DFT results

crystal	symmetry	method	result
monoclinic ZrSbSe4	C2/m, #12	r²SCAN+rVV10	mean Bader charge (Zr) 2.03 e; mean Bader charge (Sb) 1.15 e; mean Bader charge (Se) -0.79 e
triclinic SnSeCl	P-1, #2	r²SCAN+rVV10	mean Bader charge (Sn) 1.30 e; mean Bader charge (Se) -0.66 e; mean Bader charge (Cl) -0.63 e